First-principles data

Compound, Case, Theory, Remark, E(neutral) − E(anion) at the anion's equilibrium geometry [eV]
gaseous CoOBr2, name: dibromooxocobalt, ωB97M-V//ωB97X-D3(BJ), "not checked against measurements; the double hybrid and the other functionals disagree; spin-contaminated; not a one-electron transition, so may not be a spectrum's first strong band", 5.25